Calculated properties

## ThK$_4$O$_4$ (C2/m)
r²SCAN+rVV10 results
E$_{form}$: -2.28 eV/atom

## (0001) KPb$_2$C$_2$O$_6$F surface (P6$_3$/mmc)
the study of adsorption in HSE06 (starting from r²SCAN+rVV10's structures) results
ΔE$_{ads}$(H$_2$O) at the HSE06 level: -0.28 eV

## CuGdO$_2$ (R$\bar{3}$m)
r²SCAN+U results
largest atom-resolved magnetic moment: 6.86 μ_B
magnetisation μ$_{0M}$: 0.00 T
energetic preference for ferromagnetism over the lowest-lying alternative ordering: -4 meV per magnetic atom

## SnIn$_6$Pt$_2$Ce (I4/mmm)
r²SCAN+rVV10 results
bulk modulus K: 86 GPa

## (10$\bar{1}$0) Zr$_4$AlN$_3$ surface (P6$_3$/mmc)
DFT-r2SCAN results
remark: on (10−10), next to Zr
r2SCAN activation energy for dissociation of adsorbed H$_2$O: 0.30 eV
r2SCAN transition-state energy for H$_2$O dissociation: -0.534 eV

## Fe7Co24As (Pm-3m)
DFT-r2SCAN results
E$_{form}$: 0.01 eV/atom

## Zn$_2$HgTe$_2$Se (Cmc2$_1$)
the study of doping limits (r²SCAN+rVV10, against HSE06's band edges) results
n-type doping limit below the CBM: 0.14 eV
p-type Fermi-level pinning energy above the valence-band maximum: -0.40 eV
larger of the doping-limit offsets E$_C$ − E$_{lim}$(n) and E$_{lim}$(p) − E$_V$: 0.14 eV

## CoSn(BO3)2 (R-3)
r²SCAN+U results
mass density: 5.08 g cm⁻³
energy relative to the most stable decomposition products: -5 meV atom⁻¹

## (102) InAuMg$_2$Te$_4$ surface (I$\bar{4}$2m)
r²SCAN+rVV10 results
surface formation energy: 0.39 J m⁻²

## Ag2ZnSiS4 (Pc)
DD-r²SCANH with spin-orbit coupling results
minimum direct energy gap less the fundamental gap with the dielectric-dependent hybrid DD-r²SCANH: 0.11 eV

## (112) CuZrGe$_2$ surface (P4/nmm)
DFT-r2SCAN results
surface formation energy: 1.54 J m⁻²

## Pt$_{24}$AgCa$_7$O$_{48}$ (Cmmm)
DFT-r2SCAN results
volume per atom: 11.8 Å³ per atom

## Pt$_3$V$_2$ (Immm)
DFT-r2SCAN results
weighted surface energy of the Wulff shape: 2.156 J m⁻²
Wulff shape flatness: 1.01
Wulff shape elongation: 1.04
ECS sphericity: 0.92
formation energy of a 5-nanometer particle: -0.367 eV/atom

## Mo5B3 (I4/mcm), (112) surface
DFT-r2SCAN results
surface formation energy: 3.04 J m⁻²

## InCdAgSe$_3$ (C222$_1$)
r²SCAN+rVV10 results
total magnetic moment per atom: 0.00 μ_B/atom

## D023 Al$_3$Ti (I4/mmm)
DFT-r2SCAN results
mass density: 3.44 g cm⁻³
energy relative to the most stable decomposition products: -70 meV atom⁻¹
cohesive energy (E$_{coh}$): 4.31 eV/atom
DOS at E$_F$: 0.32 per eV per atom
lab value: Al3Ti (tetragonal, I4/mmm): density = 3.37 g/cm³

## Zn$_{16}$Si$_{16}$Sb$_{31}$As (C2)
HSEsol results
volume per atom: 26.6 Å³ per atom

## ScMoO2 (P2/c)
r²SCAN+rVV10 results
E$_{form}$: -2.41 eV/atom

## Ho$_2$Ba$_3$O$_6$ (I4/mmm), substitutional Th impurity at the Ho site (Th$_{Ho}$)
the study of a defect in HSE06 (with r²SCAN's lattice and size correction) results
remark: 4f levels left out
donor level below the CBM (HSE06): 0.70 eV
E$_A$ − E$_{VBM}$ of the defect (HSE06): 3.72 eV
HSE06 trap depth of the deepest defect level, relative to the nearest band edge: 0.70 eV

## VCu$_2$O$_5$ (P2$_1$/c)
r²SCAN+U+rVV10 results
modulus of elasticity in shear: 32 GPa
Young's modulus: 81 GPa

## GaCo$_4$Fe$_7$ (Cmmm)
DFT-r2SCAN results
E$_{form}$: -0.17 eV/atom

## Y$_2$SiTe (I4$_1$/amd), neutral Te vacancy (V$_{Te}$), Te-rich conditions
DFT-r2SCAN results
energy of formation: 3.96 eV

## ScBiO$_4$ (P2/c)
DFT-r2SCAN results
remark: no self-trapped carrier was found
electron self-trapping energy: 0.00 eV
self-trapping energy of a metal- or metalloid-centered electron polaron: 0.00 eV

## (001) MgLa$_4$ surface (I4/mmm)
DFT-r2SCAN results
surface formation energy: 0.77 J m⁻²